Computed values

Sr3In2P4 (Pnnm) by DFT-r2SCAN => calculated min. direct gap 0.986 eV
MgSnZn2O4 (Cm), (010)-oriented surface, 5.0 Å film by DFT-r2SCAN => calculated min. direct gap 2.490 eV
Y2CS (P6_3/mmc) by DFT-HSE06 => calculated min. direct gap 0.977 eV
AgBiSF2 (Cmcm), (100)-oriented surface, 7.6 Å film by r2SCAN+D3(BJ) (remark: doubtful: the cells may differ in a second way, such as a distortion that only some of them made, so their differences needn't come from the stated change) => calculated min. direct gap 2.957 eV
Rb2HfF6 (P-3m1), (11-20) surface, 9.1 Å film by DFT-HSE06 => calculated min. direct gap 7.972 eV
YFBr2 (Immm), two-dimensional crystal, 1 layer by HSE06+D3 => calculated min. direct gap 5.327 eV
RbIO2F2 (Pca2_1), (100)-oriented surface, 12.7 Å film by DFT-HSE06 => calculated min. direct gap 5.728 eV
SrScCuSeTe2 (Cmcm), (110)-oriented surface, 4.0 Å film by rev-vdW-DF2 => calculated min. direct gap 0.677 eV
IrSnSe (P2_1/c) by N12-SX => calculated min. direct gap 1.515 eV
ordered Sc0.2In0.8N (Cm) by HISS => calculated min. direct gap 2.071 eV
Tl5F3Br2 (C2/m), (010)-oriented surface, 6.4 Å film by HSE03+SOC => calculated min. direct gap 2.799 eV
GaS (Pnnm), (100)-oriented surface, 10.4 Å film by DFT-HSE06 => calculated min. direct gap 2.523 eV [observed: bulk GaS (P63/mmc): smallest direct gap = 2.8 eV (298 K, approximate one-photon absorption edge)]
NbPo2H (R3m), two-dimensional crystal, 3 layers by rev-vdW-DF2 => calculated min. direct gap 1.270 eV
WMo2S6 (Cm), sheet, 1 layer by HSE12+SOC => calculated min. direct gap 2.100 eV, directional harmonic mean hole mass ⟨1/mh*⟩⁻¹ 0.396 m_e
ordered In0.5Ga0.5As (P-4m2), (100)-oriented surface, 14.5 Å film by DFT-r2SCAN => calculated min. direct gap 0.874 eV [observed: bulk In0.5Ga0.5As (alloy, F-43m): band gap = 0.75 eV]
Sr3Bi2 (P-3m1), (11-20) surface, 8.4 Å film by DFT-PBEsol (remark: doubtful: the gap is so narrow that the bands may be crossed or inverted) => calculated min. direct gap 0.103 eV